Simulation summary

amorphous HfO2 with 6.7 OH per nm², reaction O-H* + HfCl4 → O-HfCl3* + HCl at a full inhibitor layer of hexanethiol (bound by HexSH + OH* → C6H13S* + H2O; 4.2 per nm²), less one molecule per cell,, 1.19 nm² cell, gas at 10 Pa | transition-state theory on rev-vdW-DF2//r2SCAN+rVV10 (remark: not checked against measurements; a higher saddle may lie on the way; an unconfirmed saddle; one patch of a glass that a learned potential made; the separated products may be too high; with estimated vibrations) | log10 of the site-normalized net reaction rate in s⁻¹ at 150 °C, with competing channels neglected: 4.1 | log10 of the site-normalized net reaction rate in s⁻¹ at 250 °C, with competing channels neglected: 4.1 | log10 of the site-normalized net reaction rate in s⁻¹ at 350 °C, with competing channels neglected: 4.1
non-crystalline SiO2 with 4.1 surface OH groups per square nanometer, reaction [C4H9O3P]H* + RuCp2 → [C4H9O3P]Ru(C5H5)* + CpH (RuCp2 = bis(cyclopentadienyl)ruthenium) at a full inhibitor layer of butylphosphonic acid (bound by BuPO3H2 + OH* → PC4H10O3* + H2O; 3.4 per nm²), 1.45 nm² slab cell, gas phase at 10 Pa | transition-state theory on HSE06-D3(BJ)//r2SCAN+rVV10 (remark: not checked against measurements; one patch of a glass that a learned potential made; the slab has a lower form; with estimated vibrations) | log10 of the site-normalized net reaction rate in s⁻¹ at 150 °C, with competing channels neglected: -25.3 | log10 of the site-normalized net reaction rate in s⁻¹ at 250 °C, with competing channels neglected: -20.6 | log10 of the site-normalized net reaction rate in s⁻¹ at 350 °C, with competing channels neglected: -17.4
amorphous Si3N4 film surface with NH2 and NH site densities of 4.3 and 4.3 nm⁻², respectively, reaction RuO4 → RuO4* (in which the surface's Si-N bond parts) at a full inhibitor layer of trichloro(propyl)silane (bound by Si(nPr)Cl3 + H* → SiC3H7Cl2* + HCl; 2.6 per nm²), 1.16 nm² slab cell, gas phase at 10 Pa | transition-state theory on HSE06-D3(BJ)//r2SCAN+rVV10 (remark: not checked against measurements; from a constrained structure, not a true saddle; its edge-sharing tetrahedra may be unusually reactive; its electronic state is in doubt; one patch of a glass that a learned potential made; the final products' energy is unknown; the slab has a lower form; with estimated vibrations) | log10 of the site-normalized net reaction rate in s⁻¹ at 150 °C, with competing channels neglected: -46.5 | log10 of the site-normalized net reaction rate in s⁻¹ at 250 °C, with competing channels neglected: -37.5 | log10 of the site-normalized net reaction rate in s⁻¹ at 350 °C, with competing channels neglected: -31.3
Cu(111) (clean surface), reaction Hf(NEtMe)4 → C12H31HfN4* + H* (by C-H scission; Hf(NEtMe)4 = tetrakis(ethylmethylamido)hafnium) at a full inhibitor layer of pyridine (bound by pyridine → C5H4N* + ½ H2; 4.7 per nm²), 1.48 nm² slab cell, gas phase at 10 Pa | transition-state theory on optB88-vdW//r2SCAN+rVV10 (remark: not checked against measurements; a higher saddle may lie on the way; assumes that the H is carried off; the inhibitors move aside, over an unknown barrier; with estimated vibrations) | log10 of the site-normalized net reaction rate in s⁻¹ at 150 °C, with competing channels neglected: -26.3 | log10 of the site-normalized net reaction rate in s⁻¹ at 250 °C, with competing channels neglected: -22.1 | log10 of the site-normalized net reaction rate in s⁻¹ at 350 °C, with competing channels neglected: -19.2
Ru(0001) (clean surface), reaction [C2H3O2]* + Hf(OtBu)4 → OtBu* + [C2H3O2]Hf(OtBu)3* (Hf(OtBu)4 = tetrakis(tert-butoxo)hafnium) at a full inhibitor layer of acetic acid (bound by AcOH → C2H3O2* + ½ H2; 7.6 per nm²), 1.57 nm² slab cell, gas phase at 10 Pa | transition-state theory on r2SCAN+rVV10 (remark: not checked against measurements; a surface atom is drawn up, over an unknown barrier; from a constrained structure, not a true saddle; the final products' energy is unknown; with estimated vibrations) | log10 of the site-normalized net reaction rate in s⁻¹ at 150 °C, with competing channels neglected: -78.5 | log10 of the site-normalized net reaction rate in s⁻¹ at 250 °C, with competing channels neglected: -64.5 | log10 of the site-normalized net reaction rate in s⁻¹ at 350 °C, with competing channels neglected: -55.0
clean TiN(100), reaction C4H9S* + H2O → BuSH + OH* at a full inhibitor layer of butanethiol (bound by BuSH → C4H9S* + ½ H2; 5.6 per nm²), 1.78 nm² slab cell, gas phase at 10 Pa | transition-state theory on rev-vdW-DF2//r2SCAN+rVV10 (remark: r2SCAN+rVV10 missed its lab check on layers' densities and losses; includes a rearrangement of the surface; the loss may only thin the layer) | log10 of the site-normalized net reaction rate in s⁻¹ at 150 °C, with competing channels neglected: 4.8 | log10 of the site-normalized net reaction rate in s⁻¹ at 250 °C, with competing channels neglected: 4.7 | log10 of the site-normalized net reaction rate in s⁻¹ at 350 °C, with competing channels neglected: 4.6 | log10 of the site-normalized net reaction rate in s⁻¹ at 450 °C, with competing channels neglected: 4.4
W(110) (clean surface), reaction C4H10O3P* + H2 → BuPO3H2 + H* at a full inhibitor layer of butylphosphonic acid (bound by BuPO3H2 → PC4H10O3* + ½ H2; 5.4 per nm²), 1.48 nm² slab cell, gas phase at 10 Pa | transition-state theory on optB88-vdW//r2SCAN+rVV10 (remark: r2SCAN+rVV10 missed its lab check on layers' densities and losses; the loss may only thin the layer) | log10 of the site-normalized net reaction rate in s⁻¹ at 150 °C, with competing channels neglected: -23.8 | log10 of the site-normalized net reaction rate in s⁻¹ at 250 °C, with competing channels neglected: -17.1 | log10 of the site-normalized net reaction rate in s⁻¹ at 350 °C, with competing channels neglected: -12.6 | log10 of the site-normalized net reaction rate in s⁻¹ at 450 °C, with competing channels neglected: -9.4
hydroxylated m-ZrO2(-111) with 4.5 × 10¹⁴ bridging OH/cm², reaction C4H12NOSi* + H2O → C4H13NOSi + OH* at a full inhibitor layer of bis(dimethylamino)dimethylsilane (bound by SiMe2(NMe2)2 + H* → SiC4H12N* + C2H7N; 2.3 per nm²), 1.33 nm² slab cell, gas phase at 10 Pa | transition-state theory on HSE06-D3(BJ)//r2SCAN+rVV10 (remark: r2SCAN+rVV10 missed its lab check on layers' densities and losses; a higher saddle may lie on the way) | log10 of the site-normalized net reaction rate in s⁻¹ at 150 °C, with competing channels neglected: -7.7 | log10 of the site-normalized net reaction rate in s⁻¹ at 250 °C, with competing channels neglected: -5.4 | log10 of the site-normalized net reaction rate in s⁻¹ at 350 °C, with competing channels neglected: -4.4 | log10 of the site-normalized net reaction rate in s⁻¹ at 450 °C, with competing channels neglected: -3.7